Formula, Symmetry, Case, Method, Remark, Result
rhombohedral Fe5NiO8, R-3m, (0001) in-plane biaxial strain of -0.5%, LDA, "not the ground state; doubtful: the cells may be in different spin or electronic states, so their differences needn't come from the stated change", density of states N(E) averaged over approximately EF ± 0.4 eV 1.024 states/eV per atom; spin polarisation of the electronic states near the Fermi level -16.10 %; largest atomic spin magnetic moment 3.609 μB
Sc2Ge2Se5, P-3m1, -, LDA, -, hole effective mass mh* harmonically averaged over directions 0.665 m₀; VRH shear modulus G 25.57 GPa; modulus of elasticity (Hill average) 64.58 GPa; C11 109.7 GPa; C12 28.75 GPa
CdZnTe2, P-4m2, -3% biaxial strain in the (001) plane, GGA-PBE, -, a 4.374 Å; unit-cell parameter c 6.665 Å; ρ 5.639 g/cm^3; average nearest-neighbor distance ⟨dNN⟩ 2.711 Å; shortest Cd nearest-neighbour distance 2.831 Å; distance from Cd to its farthest first-shell neighbor 2.831 Å
GaAl7N8, Cm, -, CHGNet 0.3.0 (machine-learned potential), -, volume 11 A^3/atom
ZrCrN2, P-3m1, -, GGA-PBEsol, not the ground state, C12 93.94 GPa; C13 175.6 GPa; C33 587.0 GPa; C44 160.0 GPa; largest atomic spin magnetic moment 1.934 μB; VRH Poisson's ratio 0.241
monoclinic CdLa2O6Sn, P21/c, -, PBE0@PBE, -, calculated Eg (direct) 3.464 eV
Ta4WZrC6, P3m1, -, GGA-PBE, -, density of states N(E) averaged over approximately EF ± 0.4 eV 0.320 states/eV per atom
tetragonal Br8FNTl12, P4/m, applied [001]–[100] shear of +4.5%, GGA-PBE, -, hole effective mass mh* harmonically averaged over directions 0.458 m₀; E(ε) − E(0) 1.288 meV atom⁻¹; shear stress τ 0.252 GPa
cubic MnPd, Pm-3m, lattice parameters set to HgMn values, GGA-PBEsol, -, "average nearest-neighbor distance ⟨dNN⟩ 2.802 Å; ⟨dNN⟩ (Pd site, 8-fold coordination) 2.802 Å"
monoclinic Al2BiIn2P3, Pm, -, GGA-PBEsol, without LO-TO splitting, highest optical phonon frequency at Γ 368 1/cm
monoclinic AlMo2W, P2/m, (100) in-plane biaxial strain of +1.6%, r²SCAN, -, density of states N(E) averaged over approximately EF ± 0.2 eV 0.629 states/eV per atom; average band velocity magnitude at EF 4.387 10⁵ m/s; E(ε) − E(0) 10.64 meV atom⁻¹; ⟨σ∥⟩ (tension positive) 6.959 GPa
orthorhombic HfO8Ti2W, Cmmm, -, r²SCAN, -, volume 11 A^3/atom
monoclinic Au3IrPd2, C2/m, -, GGA-PBEsol, -, formation energy 0.1 eV atom⁻¹
monoclinic Cd6S3Se2Te, Cm, uniaxial [010] strain of +0.8%, PET-MAD-S 1.6+D3(BJ) (machine-learned potential), -, volume 28 A^3/atom
SiP2O7, P63/m, started as P63, PBE+D3(BJ), -, relative energy E_rel (reference: P63/m structure) 0.00 meV atom⁻¹
orthorhombic Co2MgO4, Pmmn, (100) in-plane biaxial strain of -1.2%, GGA-PBE, doubtful, hole effective mass mh* harmonically averaged over directions 3.238 m₀
tetragonal GaLiMg6O8, P4/mmm, uniaxial [110] strain of +2%, GGA-PBE, -, volume 10 A^3/atom
WRu3O8, C2/m, -, PET-OMAD-S (machine-learned potential), -, lowest q = 0 optical phonon frequency ν_opt (minus sign if imaginary) -193.5 1/cm
tetragonal N5Sc3Y2, I4/mmm, -, optB86b-vdW, doubtful: the gap is so narrow that the bands may be crossed or inverted, calculated Eg (direct) 0.140 eV
monoclinic GeN4Si2, Pm, -, GGA-PBEsol, -, a 7.739 Å; b-axis lattice constant 2.967 Å; unit-cell parameter c 7.768 Å; ρ 3.961 g/cm^3; average nearest-neighbor distance ⟨dNN⟩ 1.749 Å; lattice angle β of the conventional cell 119.7 deg
monoclinic Al6As2P3Sb, Cm, -, r²SCAN, doubtful, average electron effective mass 0.33 m₀
tetragonal Bi2P2Zn4Zr, P4/mmm, -, GGA-PBEsol, -, density of states N(E) averaged over approximately EF ± 0.2 eV 0.278 states/eV per atom
trigonal CGe2Si2Ta, P3m1, -, PET-OMAD-S (machine-learned potential), -, C11 153.6 GPa; C12 98.64 GPa; C13 33.73 GPa; C33 96.36 GPa; C44 0.01 GPa
ScGe, Cmcm, +1% biaxial strain in the (100) plane, GGA-PBE, -, density of states N(E) averaged over approximately EF ± 0.2 eV 0.516 states/eV per atom; average band velocity magnitude at EF 4.341 10⁵ m/s
spinel CdS4Y2, Fd-3m, (001) in-plane biaxial strain of -3%, r²SCAN, -, static dielectric constant ε0 13
SiH, P-3m1, -1% biaxial strain in the (0001) plane, r2SCAN+D3(BJ), -, calculated band gap 2.2 eV
rhombohedral C3Hf4N, R-3m, (11-20) in-plane biaxial strain of +1.2%, GGA-PBEsol, -, calculated band gap 0.0 eV
tetragonal HgRu2Si, P4/mmm, +2.4% axial strain along [110] at fixed cross-section, GGA-PBEsol, -, average nearest-neighbor distance ⟨dNN⟩ 2.579 Å; shortest Si nearest-neighbour distance 2.472 Å; distance from Si to its farthest first-shell neighbor 2.513 Å
tetragonal N2ScY, P4/mmm, uniaxial [110] strain of +2%, GGA-PBEsol, -, E(ε) − E(0) 4.833 meV atom⁻¹; uniaxial tensile stress (negative in compression) 5.951 GPa
WMoCo2Al4, Pmm2, -, PET-OMat-S (machine-learned potential), not the ground state, volume 14 A^3/atom
rhombohedral NiPtSi4, R-3m, -, GGA-PBEsol, -, "ρ 6.954 g/cm^3; average nearest-neighbor distance ⟨dNN⟩ 2.365 Å; a 3.962 Å; unit-cell parameter c 19.29 Å; ⟨dNN⟩ (Pt site, 8-fold coordination) 2.472 Å"
monoclinic MoO6W, P21/m, (001) in-plane biaxial strain of +1%, rev-vdW-DF2, -, volume 13 A^3/atom